Calculated properties

1. La11ScZn12Si12 (R32): r²SCAN energy of formation -0.69 eV per atom
2. PbF3 (P4_2/mcm): HSE06+D3 energy of formation -2.14 eV per atom
3. BaSrBeO3 (P21/c): r²SCAN energy of formation -2.91 eV per atom
4. EuSc22HfTe12Se24 (Pmm2): r2SCAN+rVV10 energy of formation -1.75 eV per atom
5. CsMgSiTe3 (P2_1/c): r2SCAN+rVV10 energy of formation -0.81 eV per atom
6. BaNi2V2O8 (R-3): r2SCAN+U energy of formation -2.31 eV per atom
7. CdIn2O4 (Pnma): LDA energy of formation -1.65 eV per atom
8. Ba3Mo2O6N2 (R-3m): r²SCAN energy of formation -2.36 eV per atom